With r²SCAN+rVV10, we obtain for Na<sub>2</sub>CdGe<sub>2</sub>S<sub>6</sub> (space group Cc) a calculated density of 3.15 g/cm³, an E<sub>hull</sub> (compound itself excluded from the hull) of -1 meV/atom and an atomization energy per atom of 3.55 eV per atom. In the lab, it shows a density of 3.121 g/cm³ (monoclinic, calculated from X-ray cell).
With DFT-r2SCAN, we obtain for ScHf<sub>3</sub> (space group P6<sub>3</sub>/mmc) a calculated density of 10.69 g/cm³, an E<sub>hull</sub> (compound itself excluded from the hull) of 13 meV/atom, an atomization energy per atom of 5.82 eV per atom and an electronic density of states at the Fermi level N(E<sub>F</sub>) of 0.62 per eV per atom.